First-principles data

formula  space group  system  theory  remark  result
Zn2CdTe3  #36  Cd_Zn^{×}, 36-atom cell  LDA  -  calculated widest gap near the Fermi level 0.916 eV; calculated gap between filled and empty levels 0.916 eV
CaRuO4  #80  -  revM06  -  calculated gap between filled and empty levels 4.116 eV; largest spin moment on one atom 1.230 μB
InAlAsSb (11-20)  #156  10.8 Å film  r2SCAN  -  surface energy 0.4 J/m²
SrInBi2  #123  -  r2SCAN  -  density of states within about 0.4 eV of the Fermi level 0.452 states/eV per atom
NbVO5 (010)  #11  5.5 Å film  HSE06  -  calculated band gap 3.9 eV
Rb2KMnF6  #87  O_F (4-fold site), 1 in 18  r2SCAN+rVV10  -  net spin moment of the cell 11 μB; largest spin moment on one atom 3.435 μB
WVS4  #8  two-dimensional (2D) nanosheet, 1 layer  mBEEF  -  work function 6.2 eV
HfNb6Mo2  -  (001) slab, about 9 Å thick (on the ordered crystal's own axes)  HSE06  -  calculated band gap 0.0 eV
TiV3  P4/nmm  -  MEAM (force field)  -  volume 15 Å³ per atom
V2WB6 (10-10)  #191  9.0 Å film  TM  doubtful: it includes the strain energy of another functional's geometry  surface energy 3.1 J/m²
imiterite Ag2HgS2  -  -  HSE06  -  energy of formation -0.2 eV per atom
hexagonal YSi2  -  -  LAK  -  density of states within about 0.4 eV of the Fermi level 0.497 states/eV per atom
Cu5Zn6  Immm  (010) surface, 9.4 Å film  PBEsol  -  surface energy 1.5 J/m²
Ba2MgZn3Ga4  P-4m2  neutral Ba interstitial, 30-atom cell, from the pure elements  PBEsol  -  defect formation energy 2.8 eV
CsAuF6 (11-20)  #148  8.0 Å film  optB88-vdW  -  electron affinity 6.6 eV
Sc4C2SbTe  #187  -  r2SCAN  -  lattice constant a 3.494 Å; lattice constant c 13.70 Å
Ta5Mo  #12  Sc_Ta (site 3 of 3), 1 in 20  r2SCAN  -  lattice constant a 4.639 Å; lattice constant b 14.04 Å; lattice constant c 3.269 Å; mean distance from the doped site to its 14 nearest neighbours 3.063 Å; change in volume per atom 0.766 %
Nb2Pd9Zn  #123  O_i^{×}, 24-atom cell, from the pure elements  HSE06  doubtful: it includes the strain energy of another functional's geometry  defect formation energy -0.3 eV
Ca2Zn4InGa3  #115  V_Zn^{×} (site 1 of 3), 30-atom cell  SG4  -  density of states within about 0.4 eV of the Fermi level 0.375 states/eV per atom
Ta7Cr6 (10-11)  #166  12.6 Å film  HSE06  -  density of states within about 0.2 eV of the Fermi level 0.607 states/eV per atom
Sr4YTe5 (110)  #87  14.5 Å film  r2SCAN  -  work function 2.0 eV
HfZrN2  #12  -  SevenNet-0 (machine-learned potential)  -  lowest optical phonon at the zone centre (negative if imaginary) 112.7 cm⁻¹
Mg4GaSn5 (110)  #123  7.1 Å film  LDA  -  work function 4.3 eV
La2Pd2Au3  #12  -  PET-OMAD-S (machine-learned potential)  -  shear modulus (Hill average) 27.75 GPa; Young's modulus (Hill average) 76.13 GPa; Poisson's ratio (Hill average) 0.371; longitudinal speed of sound in a polycrystal 3.342 km/s; transverse speed of sound in a polycrystal 1.512 km/s; elastic Debye temperature 183.6 K